Relaxed structures from a DFT study of Ta substituting for W at the (103)[010] symmetric tilt grain boundary in C11b WSi2

They can include metastable forms and reference structures, such as a clean host or a free molecule. Learned potentials proposed many of the starting structures, and made any amorphous part.

A periodic cell (Si54TaW26), relaxed in r2SCAN:
81
Lattice="9.6348 0 0 0 9.6348 0 4.8174 4.8174 11.7056" pbc="T T T"
Ta -0.001 0.002 0
W 3.224 0.002 0
W 6.41 0.003 0
W 3.215 3.219 0
W 6.418 3.219 0
W 9.634 3.227 0
W 0 6.413 0
W 3.216 6.421 0
W 6.418 6.421 0
Si 1.61 1.614 1.292
Si 4.816 1.61 1.291
Si 8.023 1.614 1.292
Si 1.606 4.82 1.29
Si 4.817 4.82 1.293
Si 8.027 4.821 1.291
Si 1.611 8.026 1.292
Si 4.816 8.03 1.291
Si 8.022 8.026 1.292
Si 3.211 3.214 2.613
Si 6.423 3.214 2.613
Si 9.634 3.215 2.614
Si 3.212 6.425 2.613
Si 6.422 6.425 2.613
Si 9.634 6.425 2.614
Si 3.212 9.637 2.614
Si 6.422 9.637 2.614
Si 9.635 9.636 2.612
W 1.609 1.612 3.909
W 4.816 1.609 3.904
W 8.024 1.612 3.908
W 1.606 4.82 3.904
W 4.816 4.82 3.905
W 8.027 4.82 3.904
W 1.609 8.027 3.908
W 4.816 8.031 3.904
W 8.024 8.027 3.908
Si 3.21 3.214 5.193
Si 6.423 3.214 5.193
Si 9.634 3.214 5.191
Si 3.21 6.426 5.193
Si 6.422 6.426 5.193
Si 9.634 6.426 5.192
Si 3.211 9.638 5.192
Si 6.422 9.638 5.191
Si 9.634 9.637 5.187
Si 4.817 4.819 6.519
Si 8.029 4.82 6.515
Si 11.24 4.819 6.515
Si 4.817 8.031 6.515
Si 8.029 8.031 6.513
Si 11.241 8.031 6.513
Si 4.817 11.243 6.515
Si 8.029 11.243 6.513
Si 11.241 11.243 6.513
W 6.427 3.21 7.798
W 9.634 3.213 7.803
W 12.842 3.21 7.797
W 6.427 6.429 7.798
W 9.635 6.427 7.803
W 12.842 6.429 7.798
W 3.211 9.637 7.803
W 6.424 9.637 7.803
W 9.635 9.637 7.801
Si 4.817 4.82 9.094
Si 8.029 4.82 9.093
Si 11.239 4.82 9.093
Si 4.816 8.033 9.093
Si 8.028 8.032 9.093
Si 11.24 8.032 9.093
Si 4.817 11.243 9.093
Si 8.029 11.243 9.093
Si 11.239 11.243 9.093
Si 6.428 6.431 10.414
Si 9.635 6.427 10.416
Si 12.841 6.431 10.414
Si 6.424 9.637 10.416
Si 9.635 9.636 10.414
Si 12.845 9.637 10.416
Si 6.429 12.843 10.414
Si 9.635 12.847 10.416
Si 12.84 12.843 10.414

A periodic cell (Si140TaW69), relaxed in r2SCAN with the first 15 atoms held:
210
Lattice="8.029 -6.1993 0 8.029 6.1993 0 0 0 28.3494" pbc="T T T"
Si 8.029 -5.702 0
W 6.423 -3.681 0
W 9.635 -3.681 0
Si 4.817 -1.635 0
Si 8.029 -1.635 0
Si 11.241 -1.635 0
Si 3.212 0.497 0
Si 6.423 0.497 0
Si 9.635 0.497 0
Si 12.846 0.497 0
W 4.817 2.518 0
W 8.029 2.518 0
W 11.241 2.518 0
Si 6.423 4.564 0
Si 9.635 4.564 0
Si 8.03 -4.107 2.028
Si 3.212 -2.025 2.026
Si 6.424 -2.025 2.026
Si 9.635 -2.025 2.026
Si 12.847 -2.025 2.026
W 1.606 0.031 2.041
W 4.818 0.031 2.04
W 8.03 0.031 2.042
W 11.241 0.031 2.04
W 14.453 0.031 2.041
Si 3.212 2.092 2.029
Si 6.424 2.092 2.028
Si 9.635 2.092 2.028
Si 12.847 2.092 2.028
Si 8.03 4.175 2.026
Si 3.212 -0.397 4.048
Si 6.424 -0.397 4.048
Si 9.635 -0.397 4.048
Si 12.847 -0.397 4.048
Si 8.03 5.803 4.048
Si 6.424 -4.513 4.063
Si 9.635 -4.513 4.063
W 4.818 -2.453 4.05
W 8.029 -2.453 4.051
W 11.241 -2.453 4.05
Si 4.818 1.687 4.063
Si 8.03 1.687 4.062
Si 11.241 1.687 4.063
W 6.424 3.747 4.051
W 9.635 3.747 4.051
W 8.029 -4.946 6.074
Si 6.423 -2.885 6.065
Si 9.635 -2.885 6.064
Si 1.606 -0.806 6.083
Si 4.819 -0.806 6.084
Si 8.029 -0.806 6.084
Si 11.24 -0.806 6.084
Si 14.453 -0.806 6.083
W 3.211 1.253 6.073
W 6.424 1.253 6.074
W 9.635 1.253 6.074
W 12.847 1.253 6.073
Si 4.818 3.313 6.063
Si 8.029 3.314 6.064
Si 11.241 3.313 6.063
Si 4.82 -3.299 8.106
Si 8.029 -3.298 8.111
Si 11.239 -3.299 8.106
W 3.21 -1.239 8.091
W 6.425 -1.239 8.093
W 9.633 -1.239 8.093
W 12.848 -1.239 8.091
Si 1.606 0.821 8.088
Si 4.818 0.82 8.088
Si 8.029 0.822 8.09
Si 11.24 0.82 8.088
Si 14.452 0.821 8.088
Si 6.424 2.9 8.108
Si 9.635 2.9 8.108
W 8.029 4.96 8.096
Si 8.029 -5.785 10.123
W 6.42 -3.737 10.118
W 9.638 -3.737 10.118
Si 4.815 -1.672 10.108
Si 8.029 -1.667 10.119
Si 11.242 -1.672 10.108
Si 3.21 0.409 10.119
Si 6.417 0.417 10.125
Si 9.641 0.417 10.125
Si 12.848 0.409 10.119
W 4.816 2.47 10.115
W 8.029 2.472 10.119
W 11.242 2.47 10.115
Si 6.422 4.528 10.11
Si 9.636 4.529 10.11
Si 8.029 -4.158 12.149
Si 3.209 -2.078 12.142
Si 12.848 -2.078 12.142
W 1.604 -0.015 12.133
W 4.793 -0.014 12.11
W 11.265 -0.014 12.11
W 14.455 -0.015 12.133
Si 3.21 2.041 12.144
Si 12.847 2.04 12.144
Si 8.029 4.123 12.149
Si 6.412 -2.084 12.152
Si 9.646 -2.084 12.152
Ta 8.029 -0.016 12.199
Si 6.411 2.049 12.15
Si 9.646 2.049 12.151
Si 6.425 -4.553 14.176
Si 9.632 -4.553 14.176
W 4.812 -2.506 14.177
W 8.029 -2.514 14.193
W 11.245 -2.506 14.177
Si 3.211 -0.479 14.171
Si 6.402 -0.487 14.199
Si 9.656 -0.487 14.2
Si 12.846 -0.479 14.17
Si 4.816 1.653 14.165
Si 8.029 1.665 14.2
Si 11.241 1.652 14.165
W 6.42 3.709 14.181
W 9.638 3.709 14.181
Si 8.029 5.724 14.176
Si 8.028 -4.162 16.205
Si 3.213 -2.077 16.204
Si 6.431 -2.082 16.21
Si 9.626 -2.082 16.21
Si 12.845 -2.077 16.204
W 1.61 -0.014 16.223
W 4.83 -0.016 16.204
W 11.228 -0.016 16.205
W 14.448 -0.015 16.223
Si 3.213 2.04 16.201
Si 6.432 2.04 16.203
Si 9.625 2.04 16.203
Si 12.844 2.04 16.201
Si 8.029 4.128 16.207
W 8.029 -0.018 16.269
Si 8.029 -5.789 18.226
W 6.422 -3.734 18.234
W 9.636 -3.734 18.234
Si 4.818 -1.672 18.241
Si 8.028 -1.672 18.247
Si 11.239 -1.672 18.241
Si 3.209 0.415 18.228
Si 6.426 0.41 18.231
Si 9.632 0.41 18.231
Si 12.848 0.415 18.227
W 4.815 2.468 18.229
W 8.029 2.474 18.236
W 11.242 2.468 18.229
Si 6.422 4.528 18.241
Si 9.635 4.528 18.241
Si 4.817 -3.3 20.243
Si 8.029 -3.299 20.243
Si 11.24 -3.3 20.243
Si 6.422 2.901 20.243
Si 9.635 2.901 20.243
W 3.213 -1.239 20.254
W 6.419 -1.238 20.259
W 9.638 -1.238 20.259
W 12.845 -1.239 20.254
Si 1.605 0.82 20.262
Si 4.817 0.821 20.262
Si 8.028 0.822 20.264
Si 11.24 0.821 20.262
Si 14.452 0.82 20.262
W 8.029 4.962 20.257
W 8.028 -4.946 22.276
Si 6.423 -2.885 22.287
Si 9.634 -2.885 22.287
Si 1.605 -0.805 22.267
Si 4.816 -0.805 22.267
Si 8.029 -0.805 22.267
Si 11.241 -0.805 22.267
Si 14.452 -0.805 22.267
W 3.211 1.254 22.275
W 6.422 1.254 22.275
W 9.635 1.254 22.275
W 12.845 1.254 22.275
Si 4.817 3.315 22.287
Si 8.028 3.315 22.287
Si 11.24 3.315 22.287
Si 6.423 -4.512 24.288
Si 9.634 -4.512 24.288
W 4.817 -2.452 24.298
W 8.028 -2.452 24.299
W 11.24 -2.452 24.298
Si 3.211 -0.396 24.302
Si 6.423 -0.396 24.302
Si 9.634 -0.396 24.302
Si 12.846 -0.396 24.302
Si 4.817 1.688 24.288
Si 8.029 1.688 24.288
Si 11.241 1.688 24.288
W 6.422 3.747 24.299
W 9.634 3.747 24.299
Si 8.028 5.803 24.302
Si 8.029 -4.106 26.322
Si 3.211 -2.024 26.324
Si 6.423 -2.024 26.324
Si 9.635 -2.024 26.324
Si 12.846 -2.024 26.324
W 1.604 0.031 26.308
W 4.816 0.031 26.307
W 8.028 0.032 26.309
W 11.239 0.032 26.307
W 14.451 0.031 26.308
Si 3.211 2.093 26.322
Si 6.423 2.093 26.322
Si 9.634 2.093 26.322
Si 12.846 2.093 26.322
Si 8.029 4.176 26.324

A periodic cell (Si140TaW69), relaxed in r2SCAN with the first 15 atoms held:
210
Lattice="8.029 -6.1993 0 8.029 6.1993 0 0 0 28.3494" pbc="T T T"
Si 8.029 -5.702 0
W 6.423 -3.681 0
W 9.635 -3.681 0
Si 4.817 -1.635 0
Si 8.029 -1.635 0
Si 11.241 -1.635 0
Si 3.212 0.497 0
Si 6.423 0.497 0
Si 9.635 0.497 0
Si 12.846 0.497 0
W 4.817 2.518 0
W 8.029 2.518 0
W 11.241 2.518 0
Si 6.423 4.564 0
Si 9.635 4.564 0
Si 8.029 -4.107 2.028
Si 3.212 -2.025 2.026
Si 6.423 -2.024 2.025
Si 9.635 -2.024 2.025
Si 12.846 -2.025 2.026
W 1.605 0.031 2.041
W 4.817 0.031 2.041
W 8.029 0.031 2.041
W 11.24 0.031 2.041
W 14.452 0.031 2.041
Si 3.212 2.092 2.028
Si 6.423 2.093 2.028
Si 9.635 2.093 2.028
Si 12.847 2.093 2.028
Si 8.029 4.175 2.026
W 8.029 -2.452 4.05
Si 3.212 -0.397 4.048
Si 6.423 -0.397 4.048
Si 9.635 -0.397 4.048
Si 12.846 -0.397 4.048
W 6.423 3.747 4.05
Si 8.029 5.803 4.047
Si 6.423 -4.512 4.062
Si 9.635 -4.512 4.062
W 4.817 -2.452 4.05
W 11.241 -2.452 4.05
Si 4.818 1.687 4.062
Si 8.029 1.687 4.062
Si 11.241 1.687 4.062
W 9.635 3.747 4.05
W 8.029 -4.946 6.072
Si 6.423 -2.885 6.062
Si 9.634 -2.885 6.063
Si 1.606 -0.806 6.083
Si 4.817 -0.806 6.082
Si 8.029 -0.806 6.083
Si 11.241 -0.805 6.082
Si 14.452 -0.806 6.083
W 3.212 1.254 6.073
W 6.423 1.254 6.073
W 9.634 1.253 6.073
W 12.845 1.254 6.073
Si 4.817 3.314 6.063
Si 8.029 3.314 6.063
Si 11.24 3.314 6.063
Si 4.817 -3.299 8.105
Si 8.029 -3.3 8.106
Si 11.241 -3.3 8.105
W 3.211 -1.239 8.092
W 6.423 -1.238 8.092
W 9.635 -1.238 8.092
W 12.847 -1.239 8.092
Si 1.606 0.821 8.087
Si 4.817 0.82 8.087
Si 8.028 0.82 8.088
Si 11.24 0.82 8.087
Si 14.451 0.821 8.087
Si 6.423 2.9 8.107
Si 9.634 2.9 8.107
W 8.029 4.961 8.092
Si 8.028 -5.784 10.124
W 6.417 -3.732 10.108
W 9.64 -3.732 10.108
Si 4.817 -1.671 10.109
Si 8.028 -1.672 10.108
Si 11.24 -1.671 10.109
Si 3.211 0.413 10.121
Si 6.422 0.412 10.123
Si 9.635 0.412 10.123
Si 12.846 0.413 10.121
W 4.818 2.469 10.117
W 8.029 2.469 10.117
W 11.239 2.469 10.117
Si 6.423 4.529 10.109
Si 9.634 4.529 10.109
Si 8.028 -4.155 12.146
Si 3.211 -2.076 12.144
Si 6.418 -2.074 12.142
Si 9.639 -2.074 12.142
Si 12.846 -2.076 12.144
W 1.607 -0.02 12.128
W 4.812 -0.01 12.126
W 8.028 -0.006 12.125
W 11.245 -0.01 12.127
W 14.45 -0.02 12.127
Si 3.21 2.043 12.148
Si 6.422 2.042 12.146
Si 9.635 2.042 12.147
Si 12.847 2.043 12.148
Si 8.028 4.124 12.144
Si 6.427 -4.553 14.175
Si 9.631 -4.553 14.175
W 4.804 -2.495 14.175
Ta 8.029 -2.489 14.175
W 11.254 -2.495 14.175
Si 3.205 -0.475 14.175
Si 6.411 -0.469 14.175
Si 9.646 -0.469 14.175
Si 12.852 -0.475 14.175
Si 4.816 1.649 14.175
Si 8.029 1.648 14.175
Si 11.242 1.649 14.175
W 6.424 3.7 14.175
W 9.633 3.7 14.175
Si 8.029 5.722 14.175
Si 8.029 -4.156 16.204
Si 3.211 -2.076 16.206
Si 6.418 -2.074 16.208
Si 9.64 -2.074 16.208
Si 12.846 -2.076 16.206
W 1.608 -0.02 16.222
W 4.813 -0.01 16.223
W 8.03 -0.006 16.225
W 11.246 -0.01 16.224
W 14.451 -0.02 16.221
Si 3.211 2.043 16.202
Si 6.422 2.042 16.203
Si 9.635 2.042 16.203
Si 12.847 2.043 16.202
Si 8.029 4.124 16.206
Si 8.029 -5.784 18.225
W 6.418 -3.732 18.241
W 9.64 -3.732 18.241
Si 4.817 -1.671 18.241
Si 8.029 -1.672 18.242
Si 11.241 -1.671 18.241
Si 3.212 0.413 18.228
Si 6.423 0.412 18.227
Si 9.635 0.412 18.227
Si 12.846 0.413 18.228
W 4.819 2.469 18.233
W 8.029 2.469 18.233
W 11.239 2.469 18.233
Si 6.423 4.529 18.241
Si 9.635 4.529 18.241
Si 4.817 -3.3 20.244
Si 8.029 -3.3 20.244
Si 11.241 -3.3 20.244
Si 6.423 2.9 20.243
Si 9.635 2.9 20.243
W 3.211 -1.239 20.258
W 6.423 -1.238 20.258
W 9.635 -1.238 20.258
W 12.847 -1.239 20.258
Si 1.606 0.821 20.263
Si 4.818 0.82 20.262
Si 8.029 0.82 20.262
Si 11.24 0.82 20.262
Si 14.452 0.821 20.263
W 8.029 4.961 20.257
W 8.029 -4.946 22.277
Si 6.423 -2.885 22.287
Si 9.635 -2.885 22.287
Si 1.606 -0.805 22.267
Si 4.817 -0.805 22.267
Si 8.029 -0.806 22.267
Si 11.241 -0.805 22.267
Si 14.452 -0.805 22.267
W 3.212 1.254 22.277
W 6.423 1.254 22.276
W 9.634 1.254 22.276
W 12.846 1.254 22.277
Si 4.818 3.314 22.287
Si 8.029 3.315 22.286
Si 11.24 3.314 22.287
Si 6.423 -4.512 24.288
Si 9.635 -4.512 24.288
W 4.817 -2.452 24.299
W 8.029 -2.452 24.3
W 11.241 -2.452 24.3
Si 3.212 -0.397 24.302
Si 6.423 -0.397 24.302
Si 9.635 -0.397 24.302
Si 12.846 -0.397 24.302
Si 4.818 1.687 24.288
Si 8.029 1.687 24.288
Si 11.241 1.687 24.288
W 6.423 3.747 24.3
W 9.635 3.747 24.3
Si 8.029 5.803 24.302
Si 8.029 -4.107 26.322
Si 3.212 -2.024 26.324
Si 6.423 -2.024 26.324
Si 9.635 -2.024 26.324
Si 12.847 -2.024 26.324
W 1.606 0.031 26.309
W 4.817 0.031 26.309
W 8.029 0.031 26.308
W 11.24 0.031 26.309
W 14.452 0.031 26.309
Si 3.212 2.093 26.322
Si 6.423 2.093 26.322
Si 9.635 2.092 26.322
Si 12.847 2.092 26.322
Si 8.029 4.175 26.324

A slab (Si140TaW69), relaxed in r2SCAN with the first 15 atoms held:
210
Lattice="8.029 -6.1993 0 8.029 6.1993 0 0 0 39.41" pbc="T T F"
Si 8.028 -5.709 20.717
W 6.422 -3.69 20.716
W 9.634 -3.69 20.716
Si 4.816 -1.646 20.717
Si 8.028 -1.646 20.717
Si 11.24 -1.646 20.717
Si 3.211 0.49 20.717
Si 6.422 0.49 20.717
Si 9.634 0.49 20.717
Si 12.845 0.49 20.717
W 4.816 2.509 20.716
W 8.028 2.509 20.716
W 11.24 2.509 20.716
Si 6.422 4.553 20.717
Si 9.634 4.553 20.717
Si 3.217 -0.507 6.494
Si 6.428 -0.507 6.494
Si 9.64 -0.507 6.494
Si 12.851 -0.507 6.494
Si 8.034 5.692 6.494
Si 6.42 -4.493 6.585
Si 9.632 -4.493 6.585
Si 4.814 1.706 6.585
Si 8.026 1.707 6.585
Si 11.237 1.706 6.585
W 4.821 -2.531 6.667
W 8.033 -2.531 6.667
W 11.244 -2.531 6.667
W 6.427 3.668 6.667
W 9.639 3.669 6.667
W 1.607 -0.009 8.549
W 4.819 -0.009 8.549
W 8.03 -0.009 8.549
W 11.242 -0.009 8.549
W 14.453 -0.009 8.549
Si 8.031 -4.151 8.563
Si 3.214 -2.096 8.56
Si 6.425 -2.096 8.56
Si 9.637 -2.096 8.56
Si 12.849 -2.096 8.56
Si 3.213 2.049 8.563
Si 6.425 2.049 8.563
Si 9.637 2.049 8.563
Si 12.848 2.048 8.563
Si 8.031 4.103 8.56
Si 8.03 -5.788 10.57
W 6.424 -3.729 10.617
W 9.636 -3.729 10.617
Si 4.819 -1.665 10.595
Si 8.03 -1.665 10.595
Si 11.242 -1.665 10.595
Si 3.213 0.411 10.57
Si 6.425 0.411 10.57
Si 9.636 0.411 10.57
Si 12.848 0.411 10.57
W 4.819 2.471 10.617
W 8.03 2.47 10.617
W 11.242 2.471 10.617
Si 6.425 4.534 10.595
Si 9.636 4.534 10.595
Si 4.819 -3.306 12.606
Si 8.03 -3.306 12.606
Si 11.242 -3.306 12.606
W 3.213 -1.243 12.619
W 6.424 -1.243 12.619
W 9.636 -1.243 12.619
W 12.848 -1.243 12.619
Si 1.607 0.816 12.619
Si 4.819 0.816 12.619
Si 8.03 0.816 12.619
Si 11.242 0.816 12.619
Si 14.453 0.816 12.619
Si 6.425 2.893 12.606
Si 9.636 2.893 12.606
W 8.03 4.956 12.619
W 8.03 -4.952 14.644
Si 6.424 -2.892 14.649
Si 9.636 -2.892 14.649
Si 1.607 -0.812 14.627
Si 4.819 -0.812 14.627
Si 8.03 -0.812 14.627
Si 11.242 -0.812 14.627
Si 14.453 -0.812 14.627
W 3.213 1.247 14.644
W 6.424 1.247 14.645
W 9.636 1.247 14.645
W 12.847 1.247 14.644
Si 4.818 3.308 14.649
Si 8.03 3.308 14.649
Si 11.242 3.308 14.649
Si 6.424 -4.521 16.651
Si 9.636 -4.521 16.651
W 4.818 -2.46 16.666
W 8.03 -2.46 16.666
W 11.241 -2.46 16.666
Si 3.213 -0.406 16.667
Si 6.424 -0.406 16.667
Si 9.636 -0.406 16.667
Si 12.847 -0.405 16.667
Si 4.818 1.678 16.651
Si 8.03 1.678 16.651
Si 11.242 1.678 16.651
W 6.424 3.739 16.666
W 9.636 3.739 16.666
Si 8.03 5.794 16.667
Si 8.03 -4.115 18.688
Si 3.212 -2.034 18.689
Si 6.424 -2.034 18.69
Si 9.636 -2.034 18.689
Si 12.847 -2.034 18.689
W 1.607 0.023 18.678
W 4.819 0.023 18.677
W 8.03 0.023 18.678
W 11.242 0.023 18.677
W 14.453 0.023 18.678
Si 3.212 2.085 18.688
Si 6.424 2.085 18.688
Si 9.635 2.085 18.688
Si 12.847 2.085 18.688
Si 8.03 4.166 18.69
Si 8.027 -4.116 22.747
Si 3.209 -2.035 22.745
Si 6.421 -2.035 22.745
Si 9.632 -2.035 22.745
Si 12.844 -2.035 22.745
Si 3.209 2.084 22.747
Si 6.421 2.084 22.747
Si 9.633 2.084 22.747
Si 12.844 2.084 22.747
Si 8.027 4.164 22.745
W 1.602 0.023 22.755
W 4.814 0.023 22.755
W 8.025 0.023 22.755
W 11.236 0.023 22.755
W 14.448 0.023 22.755
Si 6.421 -4.52 24.783
Si 9.633 -4.52 24.783
W 4.816 -2.461 24.765
W 8.027 -2.46 24.766
W 11.238 -2.46 24.765
Si 3.21 -0.405 24.767
Si 6.421 -0.405 24.767
Si 9.632 -0.405 24.767
Si 12.843 -0.405 24.767
Si 4.816 1.68 24.784
Si 8.027 1.68 24.784
Si 11.238 1.68 24.784
W 6.421 3.738 24.765
W 9.633 3.738 24.765
Si 8.027 5.795 24.767
W 8.027 -4.951 26.792
Si 6.422 -2.891 26.789
Si 9.632 -2.891 26.789
Si 1.605 -0.815 26.804
Si 4.819 -0.814 26.805
Si 8.027 -0.812 26.805
Si 11.235 -0.814 26.806
Si 14.45 -0.815 26.804
W 3.21 1.247 26.791
W 6.421 1.248 26.794
W 9.632 1.247 26.794
W 12.843 1.247 26.792
Si 4.815 3.307 26.788
Si 8.027 3.307 26.788
Si 11.239 3.307 26.788
Si 4.82 -3.294 28.834
Si 8.027 -3.294 28.843
Si 11.234 -3.294 28.834
W 3.211 -1.239 28.791
W 6.426 -1.235 28.8
W 9.628 -1.235 28.801
W 12.842 -1.239 28.791
Si 1.604 0.826 28.811
Si 4.817 0.823 28.817
Si 8.027 0.827 28.821
Si 11.237 0.823 28.817
Si 14.45 0.826 28.811
Si 6.42 2.901 28.841
Si 9.634 2.9 28.842
W 8.027 4.957 28.794
Si 8.028 -5.804 30.84
Si 4.819 -1.667 30.85
Si 3.209 0.394 30.844
Si 12.847 0.394 30.846
Si 6.416 4.547 30.838
Si 9.64 4.548 30.837
W 6.422 -3.721 30.853
W 9.631 -3.721 30.853
Si 8.027 -1.665 30.887
Si 11.235 -1.666 30.85
Si 6.425 0.404 30.858
Si 9.63 0.404 30.859
W 4.812 2.478 30.862
W 8.027 2.48 30.879
W 11.242 2.479 30.864
W 11.237 -0.05 32.74
W 1.6 -0.034 32.733
W 4.821 -0.049 32.739
W 14.462 -0.034 32.733
Si 3.181 -2 32.831
Si 12.868 -2.002 32.831
Si 8.028 4.214 32.803
Si 8.028 -4.197 32.913
Si 6.372 -2.056 32.858
Si 9.67 -2.053 32.853
Ta 8.029 -0.021 32.895
Si 3.198 1.974 32.913
Si 6.361 2.034 32.908
Si 9.697 2.034 32.91
Si 12.864 1.972 32.917

A slab (Si140TaW69), relaxed in r2SCAN with the first 15 atoms held:
210
Lattice="8.029 -6.1993 0 8.029 6.1993 0 0 0 39.41" pbc="T T F"
Si 8.028 -5.709 20.717
W 6.422 -3.69 20.716
W 9.634 -3.69 20.716
Si 4.816 -1.646 20.717
Si 8.028 -1.646 20.717
Si 11.24 -1.646 20.717
Si 3.211 0.49 20.717
Si 6.422 0.49 20.717
Si 9.634 0.49 20.717
Si 12.845 0.49 20.717
W 4.816 2.509 20.716
W 8.028 2.509 20.716
W 11.24 2.509 20.716
Si 6.422 4.553 20.717
Si 9.634 4.553 20.717
Si 9.776 -0.5 6.449
Si 3.248 -0.495 6.493
Si 6.294 -0.501 6.454
Si 12.828 -0.495 6.492
Si 4.85 1.673 6.519
Si 11.199 1.675 6.521
Si 8.032 5.727 6.498
Si 6.44 -4.484 6.596
Si 9.609 -4.479 6.6
W 4.805 -2.549 6.649
W 11.261 -2.548 6.649
Si 8.028 1.792 6.589
W 8.032 -2.499 6.686
W 6.404 3.703 6.658
W 9.661 3.705 6.658
Ta 8.03 -0.022 8.449
Si 6.399 2.067 8.549
Si 8.031 4.118 8.547
Si 8.03 -4.136 8.572
Si 3.217 -2.091 8.562
Si 6.391 -2.105 8.553
Si 9.672 -2.104 8.553
Si 12.846 -2.092 8.562
W 1.606 -0.002 8.555
W 4.809 -0.01 8.564
W 11.253 -0.009 8.563
W 14.454 -0.002 8.556
Si 3.225 2.038 8.553
Si 12.837 2.038 8.553
Si 9.663 2.069 8.55
Si 8.031 -5.785 10.572
W 6.421 -3.728 10.617
W 9.64 -3.728 10.617
Si 4.815 -1.662 10.598
Si 8.031 -1.664 10.593
Si 11.246 -1.662 10.597
Si 3.209 0.417 10.579
Si 6.417 0.414 10.563
Si 9.645 0.414 10.563
Si 12.852 0.417 10.579
W 4.817 2.475 10.618
W 8.031 2.459 10.603
W 11.244 2.475 10.618
Si 6.425 4.534 10.593
Si 9.636 4.534 10.593
Si 4.818 -3.305 12.609
Si 8.031 -3.304 12.602
Si 11.244 -3.305 12.609
W 3.212 -1.243 12.622
W 6.423 -1.243 12.62
W 9.638 -1.243 12.621
W 12.849 -1.243 12.622
Si 1.606 0.817 12.62
Si 4.821 0.814 12.618
Si 8.031 0.817 12.618
Si 11.24 0.814 12.618
Si 14.454 0.817 12.62
Si 6.425 2.891 12.602
Si 9.637 2.891 12.602
W 8.03 4.952 12.615
W 8.03 -4.953 14.644
Si 6.425 -2.891 14.649
Si 9.636 -2.891 14.649
Si 1.607 -0.812 14.627
Si 4.819 -0.812 14.627
Si 8.03 -0.812 14.626
Si 11.242 -0.812 14.627
Si 14.454 -0.812 14.627
W 3.212 1.248 14.645
W 6.424 1.247 14.644
W 9.636 1.248 14.644
W 12.848 1.248 14.645
Si 4.82 3.307 14.649
Si 8.03 3.307 14.648
Si 11.241 3.307 14.649
Si 6.424 -4.521 16.651
Si 9.636 -4.521 16.651
W 4.818 -2.46 16.666
W 8.03 -2.46 16.666
W 11.242 -2.46 16.667
Si 3.213 -0.406 16.667
Si 6.424 -0.406 16.667
Si 9.636 -0.406 16.667
Si 12.848 -0.406 16.667
Si 4.819 1.678 16.651
Si 8.03 1.678 16.651
Si 11.242 1.678 16.651
W 6.425 3.739 16.666
W 9.636 3.739 16.666
Si 8.03 5.794 16.667
Si 8.03 -4.114 18.688
Si 3.212 -2.034 18.69
Si 6.424 -2.034 18.69
Si 9.636 -2.034 18.69
Si 12.847 -2.034 18.69
W 1.607 0.023 18.677
W 4.819 0.023 18.678
W 8.031 0.023 18.677
W 11.242 0.023 18.678
W 14.454 0.023 18.678
Si 3.212 2.085 18.688
Si 6.424 2.085 18.688
Si 9.636 2.085 18.688
Si 12.847 2.085 18.688
Si 8.03 4.166 18.69
Si 8.026 -4.116 22.747
Si 3.209 -2.035 22.746
Si 6.421 -2.035 22.746
Si 9.632 -2.035 22.746
Si 12.844 -2.035 22.746
Si 3.209 2.084 22.747
Si 6.421 2.084 22.747
Si 9.632 2.084 22.747
Si 12.844 2.084 22.747
Si 8.026 4.164 22.746
W 1.602 0.023 22.754
W 4.813 0.023 22.755
W 8.025 0.023 22.754
W 11.236 0.023 22.755
W 14.448 0.023 22.754
Si 6.421 -4.52 24.784
Si 9.632 -4.52 24.784
W 4.815 -2.461 24.765
W 8.027 -2.461 24.765
W 11.238 -2.461 24.765
Si 3.209 -0.405 24.767
Si 6.421 -0.405 24.767
Si 9.632 -0.405 24.767
Si 12.844 -0.405 24.767
Si 4.815 1.679 24.784
Si 8.027 1.679 24.784
Si 11.238 1.68 24.784
W 6.421 3.739 24.765
W 9.632 3.739 24.765
Si 8.027 5.794 24.767
W 8.026 -4.952 26.793
Si 6.421 -2.892 26.789
Si 9.632 -2.892 26.789
Si 1.604 -0.814 26.805
Si 4.815 -0.814 26.805
Si 8.027 -0.814 26.805
Si 11.238 -0.814 26.805
Si 14.45 -0.814 26.805
W 3.209 1.248 26.793
W 6.421 1.248 26.793
W 9.632 1.248 26.793
W 12.844 1.248 26.793
Si 4.815 3.308 26.789
Si 8.027 3.308 26.789
Si 11.238 3.308 26.789
Si 4.815 -3.296 28.841
Si 8.027 -3.296 28.841
Si 11.239 -3.296 28.841
W 3.209 -1.237 28.794
W 6.421 -1.237 28.794
W 9.632 -1.237 28.794
W 12.844 -1.237 28.794
Si 1.604 0.827 28.817
Si 4.815 0.827 28.817
Si 8.027 0.827 28.817
Si 11.239 0.827 28.817
Si 14.45 0.827 28.817
Si 6.421 2.903 28.841
Si 9.633 2.903 28.841
W 8.027 4.963 28.794
Si 4.816 -1.659 30.849
Si 8.027 -1.659 30.849
Si 11.239 -1.659 30.849
Si 6.421 4.54 30.849
Si 9.633 4.54 30.849
Si 8.027 -5.804 30.851
W 6.421 -3.717 30.863
W 9.632 -3.717 30.863
Si 3.21 0.396 30.851
Si 6.422 0.396 30.851
Si 9.633 0.396 30.851
Si 12.845 0.396 30.851
W 4.815 2.483 30.863
W 8.026 2.483 30.863
W 11.238 2.483 30.863
W 1.606 -0.039 32.744
W 4.818 -0.039 32.744
W 8.029 -0.039 32.744
W 11.241 -0.039 32.744
W 14.452 -0.039 32.744
Si 3.205 -2.001 32.826
Si 6.417 -2.002 32.827
Si 9.628 -2.001 32.826
Si 12.84 -2.002 32.827
Si 8.023 4.198 32.827
Si 8.03 -4.215 32.917
Si 3.213 1.985 32.917
Si 6.424 1.985 32.917
Si 9.636 1.985 32.917
Si 12.848 1.985 32.917
